First-principles data

Calculations on a neutral Pt interstitial in PtAu2 (I4/mmm) (27-atom cell, Au-rich) with r2SCAN+SOC (remark: doubtful: it includes the strain energy of another functional's geometry) yield a defect formation enthalpy ΔH_f of 5.65 eV.

Calculations on a neutral S-on-Se antisite (next to 2 Nb and 1 Pd) in PdNb2S2Se4 (C2/m) (27-atom cell, from the pure elements) with r2SCAN (remark: doubtful: it includes the strain energy of another functional's geometry) yield a defect formation enthalpy ΔH_f of -0.24 eV.

Calculations on a neutral Mg-on-Pt antisite in MgHfPt2Bi2 (Fdd2) (24-atom cell, from the pure elements) with PET-OMat-S (machine-learned potential) yield a defect formation enthalpy ΔH_f of 3.26 eV.

With SevenNet-l3i5 (machine-learned potential), we obtain for a neutral O vacancy (site 3 of 5) in Zr2O (P312) (36-atom cell, Zr-rich) a defect formation enthalpy ΔH_f of -0.59 eV.

Calculations on a neutral Ge vacancy (site 4 of 11) in SnGe11 (Pm) (24-atom cell, Sn-rich) with PET-OMAD-S (machine-learned potential) (remark: doubtful: a label or description may not fit the structure that was computed) yield a defect formation enthalpy ΔH_f of 1.41 eV.

Calculations on a neutral interstitial carbon atom in rhombohedral Po (R-3m, No. 166) (32-atom supercell, elemental reference states) with r2SCAN (remark: doubtful: it includes the strain energy of another functional's geometry) yield a defect formation enthalpy ΔH_f of 5.53 eV.

Calculations on neutral antisite aluminum on the platinum sublattice in tetragonal Pt2CuAl intermetallic (P4/mmm, No. 123) (32-atom supercell, elemental reference states) with BEEF-vdW (remark: doubtful: it includes the strain energy of another functional's geometry) yield a defect formation enthalpy ΔH_f of 0.72 eV.

Calculations on a neutral platinum-site vacancy in tetragonal hafnium vanadium platinum nitride (Hf2VPtN) (P4/mmm, No. 123) (30-atom supercell, elemental reference states) with LDA (remark: doubtful: it includes the strain energy of another functional's geometry) yield a defect formation enthalpy ΔH_f of 4.71 eV.

With HSE06, we obtain for a neutral carbon-site vacancy in orthorhombic Hf3NbCN2 (Imm2, No. 44) (35-atom supercell, elemental reference states) (remark: doubtful: it includes the strain energy of another functional's geometry) a defect formation enthalpy ΔH_f of 1.18 eV.

Calculations on a neutral In interstitial in Sc6In2O (Fm-3m) (36-atom cell, from the pure elements) with PBEsol yield a defect formation enthalpy ΔH_f of 3.02 eV.

With PET-OMat-S+D3(BJ) (machine-learned potential), we obtain for a neutral zinc-site vacancy in monoclinic copper zinc tin oxide (Cu2ZnSnO4) (C2/m, No. 12) (32-atom supercell, elemental reference states) a defect formation enthalpy ΔH_f of 3.71 eV.

Calculations on a neutral N vacancy (3-fold site) in SrN6 (Fddd) (56-atom cell, N-rich) with vdW-DF-cx (remark: doubtful: it includes the strain energy of another functional's geometry) yield a defect formation enthalpy ΔH_f of 0.82 eV.